Simulation summary

| formula | space group | system | method | remark | result |
|---|---|---|---|---|---|
| AlH(acac) on Mo(110) | - | acac: acetylacetonate | rev-vdW-DF2 | this method missed its lab check; some starts fell apart, so it may be short-lived | formation energy (against Al(s), CH4(g), H2O(g) and H2(g)) 1.08 eV |
| β-silicon nitride | - | Ge at the N position, 3-fold Si-coordinated N site, mean distance 1.73 Å, total magnetic moment 0 μB for q = +3 and 1 μB for q = +2, metastable configuration for q = +3 | HISS | a lower electronic state was found; one charge is never the lowest (negative U); such values missed their lab check | vertical emission energy if radiative (electron capture at charge +3) 4.14 eV; vertical photoionization energy (hole release from charge +3) 2.48 eV |
| homogeneous gas reaction in which RhCl(PF3) oxidatively adds SiH2Cl2 to afford Rh(SiH2Cl)Cl2(PF3) | - | - | PW6B95-D3(BJ)//ωB97X-D3(BJ) | the same calculation in ωB97M-V missed its lab check on activation energies | activation enthalpy at 298 K (from separated reactants, triplet path) 16.6 kJ/mol |
| the aqueous oxidation of the Si-H bond of Si(OSiH3)(SiH3)2-H (a cluster model of silicon's native oxide) by HO2⁻ | - | 3 further explicit waters, etchant at 1 mol/L, multistep oxidation | r²SCAN-D4/SMD//B3LYP-D4 | this method missed its lab check | Gibbs energy barrier at 25 °C (largest rise from the reactants or any minimum reached first) 22.7 kJ/mol; log10 of the Eyring rate per bond in s⁻¹ (25 °C, 1 mol/L of etchant) 8.8 |
| ZnTe | F-43m | interstitial Ta | r²SCAN+rVV10 | the spin is unsure; a lower state may be missing | local moment on the Ta atom (charge 0, in its PAW sphere) 0.58 μB |
| amorphous In-Ga-Zn oxide (In:Ga:Zn = 3:1:1) | - | In atom (bonded to 5 O; 3.68 Å from the defect) at an O vacancy (charge 0; the missing O was bonded to 2 In and 2 Zn; nearest metals In at 1.8 Å, Zn at 2.0 Å, Zn at 2.1 Å, In at 2.4 Å and Zn at 3.2 Å) | r2SCAN meta-GGA | not checked against measurements; a learned potential made the glass; with the core hole its sign may differ | initial-state In 1s binding-energy shift (relative to its element's mean in the defect-free film) -0.06 eV; initial-state In 1s binding-energy shift (relative to the same atom without the defect) -0.02 eV |
| gaseous Cu(CO) | - | name: carbonylcopper | ωB97M-V//ωB97X-D3(BJ) | not checked against measurements | vertical ionization energy 6.69 eV; adiabatic ionization energy 6.44 eV; vertical electron affinity 0.54 eV |
| gas-phase dissociation Nb(OMe)2 → Nb(OMe) + OCH3 | - | - | PBE0-D3(BJ)//ωB97X-D3(BJ) | not checked against measurements | bond dissociation energy at 0 K 4.99 eV |
| amorphous HfO2 with 6.7 OH/nm² | - | reaction O-H* + Ru(EtCp)2 → O-Ru(EtCp)* + EtCpH (Ru(EtCp)2 = bis(ethylcyclopentadienyl)ruthenium) at a full inhibitor layer of bis(dimethylamino)dimethylsilane (bound by SiMe2(NMe2)2 + H* → SiC4H12N* + C2H7N; 1.7 per nm²), 1.19 nm² surface unit cell | r²SCAN+rVV10 | a surface atom is drawn up, over an unknown barrier; an unconfirmed saddle; one patch of a glass that a learned potential made | Bader charge of the reacting O atom at the transition state -1.20 e; Bader charge of the reacting H atom at the transition state 0.37 e; Bader charge of the reacting Ru atom at the transition state 0.85 e; Bader charge of the reacting C atom at the transition state -0.15 e |
| SiBr3CH3(a) → SiBr2CH3(a) + Br(a) on the Si-terminated (112) face of the tetragonal polymorph of WSi2 | - | - | rev-vdW-DF2 | not checked against measurements | reaction energy (each species adsorbed separately) -1.51 eV |
| isolated F⁰–Mn⁰ atom pair | - | for the lowest-energy unrestricted determinant found | scalar-relativistic r²SCAN | spin-contaminated, so the true ground state's may differ | net number of unpaired spins (0.15 Å apart) 2 |
| acid hydrolysis of the Si–N bond in the SiCN cluster model Si(OH)3-NHCH3 by aqueous H3O⁺ | - | with 3 extra explicit water molecules and 1 M etchant, via an associative route | ωB97M-V/SMD//B3LYP-D4 | this method missed its lab check; ωB97M-V's Si-N barriers are far below those from measured etch rates | Gibbs energy barrier at 25 °C (largest rise from the reactants or any minimum reached first) 34.8 kJ/mol; log10 of the Eyring rate per bond in s⁻¹ (25 °C, 1 mol/L of etchant) 6.7 |